Calculated properties

crystal & space group & method & result \\
\hline
CaAu$_{2}$ & Imma & r2SCAN & electron-phonon coupling parameter λ$_{ep}$ 0.33; percentage of the electron-phonon coupling constant λ from the three lowest branches 40 %; superconducting transition temperature 0.00 K; T$_{c}$ (anisotropic) 0.00 K; γ (with electron-phonon mass enhancement) 2.9 mJ/(K² mol of formula units); spin-summed density of states at the Fermi energy 0.31 per eV per atom \\
La$_{3}$NiPt$_{2}$In$_{3}$ & P$\bar{6}$2m & r2SCAN & electron-phonon coupling parameter λ$_{ep}$ 0.84; percentage of the electron-phonon coupling constant λ from the three lowest branches 17 %; superconducting transition temperature 4.9 K; T$_{c}$ (anisotropic) 5.2 K; critical temperature T$_{c}$ estimated with McMillan's equation 5.1 K; critical temperature T$_{c}$ estimated with the Allen–Dynes equation 5.3 K \\